| Crystal | Case | Functional | Remark | Quadrupole coupling C_Q of ¹¹⁵In [MHz] |
|---|---|---|---|---|
| low-density amorphous InGaZnO4 (4.75 g/cm³) | In atom (bonded to 6 O at 2.08 to 2.54 Å), no defects, quench #4 | LAK on r2SCAN geometries | such values missed their lab check, which had only other elements; a learned potential made the glass | -155 |